First-principles data

1. Zr₄S₇Se in R3m, No. 160: r2SCAN meta-GGA volume per atom 24.2 Å3/atom